DFT results

formula  method  remark  defect segregation energy with respect to bulk TaN (negative = bound) [eV]
diffusion of the N self-interstitial along the (0001) twin boundary in WC-type TaN  RPBE  not checked against measurements  0.13